Computed values

Formula  Symmetry  System  lab value  Method  Remark  Result
Ta₄VMn₅  P4/mmm, no. 123  -1% biaxial strain in the (001) plane  -  DFT (PBEsol)  -  average DOS within approximately ±0.2 eV of the Fermi level 0.301 states/eV per atom; strain energy Es 4.788 meV per atom; mean in-plane normal stress in the tension-positive convention -5.784 GPa
Te₂SbAsCl₂  Cm, no. 8  -  -  HSE06+D3(BJ)  -  E_form -0.41 eV per atom
Ti₂MoNi  P4/mmm, no. 123  -  -  EAM (force field)  -  incompressibility 139 GPa
Ir₃CuAl₃  R3m, no. 160  on the lattice of Ni3CuAl3  -  DFT (PBEsol)  -  average DOS within approximately ±0.2 eV of the Fermi level 0.555 states/eV per atom
CsY₅S₈  C2/m, no. 12  -  -  PET-OMat-S (machine-learned potential)  -  volume per atom 27.8 A^3/atom
C₂₀H₁₈  C2, no. 5  -  -  HSE06+D3(BJ)  -  computed bandgap energy 3.84 eV
RuPd₃Ir₂Si₃  Amm2, no. 38  -  -  DFT (PBEsol)  -  ΘD (elastic) 337.6 K
RbInI4O12  C2  -0.5% biaxial strain in the (001) plane  -  r2SCAN meta-GGA  -  strain energy Es 0.277 meV per atom; mean in-plane normal stress in the tension-positive convention -0.260 GPa
Hf₂FeN  P6₃/mmc, no. 194  -  -  DFT (PBEsol)  -  min. optical phonon freq. at Γ (imag. as negative) 45.91 cm⁻¹
Mn₂Li₃Au₃  Pmmm, no. 47  -  -  MACE-MPA-0 (machine-learned potential)  not the ground state  E_form -0.23 eV per atom
GeSe₂  Fdd2, no. 43  -  GeSe2 (P21/c): band gap 2.5 eV (crystalline)  r2SCAN meta-GGA  -  computed minimum vertical band gap 1.978 eV
Ta₈Co  I4/mmm, no. 139  -1% biaxial strain in the (001) plane  -  HSE06 hybrid DFT  -  average DOS within approximately ±0.2 eV of the Fermi level 0.648 states/eV per atom; strain energy Es 2.958 meV per atom; mean in-plane normal stress in the tension-positive convention -3.118 GPa